Calculated properties

La2Ni2Ga (Cmmm), neutral Ni-site vacancy (V_Ni), 30-atom supercell; DFT-r2SCAN; density of electronic states g(E) within roughly 0.4 eV on either side of the Fermi level: 0.755 states/eV per atom
TaW4Si10 (I4/mmm); TM; density of electronic states g(E) within roughly 0.4 eV on either side of the Fermi level: 0.173 states/eV per atom
ordered Ba0.5Sr0.5Zn (P4/mmm), neutral Sr on the Ba site (Sr_Ba), 32-atom supercell; r2SCAN+D4+SOC; density of electronic states g(E) within roughly 0.4 eV on either side of the Fermi level: 0.739 states/eV per atom
BaPd2Bi3 (R-3m), neutral N in an interstitial position (N_i), 24-atom supercell; TM; density of electronic states g(E) within roughly 0.4 eV on either side of the Fermi level: 0.460 states/eV per atom
LaPt4Ni (P6/mmm); r2SCAN-L; density of electronic states g(E) within roughly 0.4 eV on either side of the Fermi level: 0.785 states/eV per atom
Sc6Sb2As3Te (C2/m), neutral Sc vacancy (next to 3 As and 3 Sb), 36-atom cell; DFT-PBEsol; density of electronic states g(E) within roughly 0.4 eV on either side of the Fermi level: 0.300 states/eV per atom
Sc5HfN6 (C2/m), Mo at the Sc position (Mo_Sc) (site 1 of 3), 1-in-15 replacement; DFT-r2SCAN; density of electronic states g(E) within roughly 0.4 eV on either side of the Fermi level: 0.153 states/eV per atom
TiSnPt2Se8 (C2/m); rVV10 (remark: doubtful: it relaxed to a cell whose proportions differ from the given one's by over 8%); density of electronic states g(E) within roughly 0.4 eV on either side of the Fermi level: 0.324 states/eV per atom
MgYAu4Al2 (R-3m), neutral Al-site vacancy (V_Al), 32-atom supercell; DFT-HSE06; density of electronic states g(E) within roughly 0.4 eV on either side of the Fermi level: 0.297 states/eV per atom
Nb6TaMo4Ti (Immm); DFT-r2SCAN; density of electronic states g(E) within roughly 0.4 eV on either side of the Fermi level: 0.977 states/eV per atom; formation energy referenced to the Immm phases of Nb6Mo5Ti and Nb6Ta5Ti: -0.183 meV/atom
Mn3AlB4 (Pmmm), neutral Al on the B site (Al_B) (3-fold site), 32-atom supercell; DFT-r2SCAN (remark: doubtful: the cells may be in different spin or electronic states, so their differences needn't come from the stated change); density of electronic states g(E) within roughly 0.4 eV on either side of the Fermi level: 0.402 states/eV per atom; spin polarization around the Fermi energy: 9.90 %
La2MnRh3Sb4 (C222), Pd at the Rh position (Pd_Rh) (5-fold site), 1-in-9 replacement; DFT-r2SCAN; density of electronic states g(E) within roughly 0.4 eV on either side of the Fermi level: 0.445 states/eV per atom; spin polarization around the Fermi energy: -0.79 %; total magnetization of the cell: 12.04 μ_B; maximum site-projected spin moment: 4.062 μ_B